With DFT (r2SCAN), we obtain for ZrVMn [Amm2] a partial DOS of Zr 4d states at EF per eV and Zr atom of 0.92, a partial DOS of V 3d states at EF per eV and V atom of 0.86 and a partial DOS of Mn 3d states at EF per eV and Mn atom of 0.65.
Calculations on CrAu5 [Cmmm, orthorhombic] with DFT (r2SCAN) yield a second-order elastic constant C44 of 56.9 GPa, a second-order elastic constant C55 of 35.2 GPa and a second-order elastic constant C66 of 27.3 GPa.